DFT (r2SCAN) predicts that dilute-limit Mo incorporation in Ta$_{5}$Au [#65] has a dissolution energy of molybdenum of -0.87 eV, a solution energy of Mo at the solubility limit of -0.42 eV and a relaxation volume of the Mo solute of -1.3 Å3.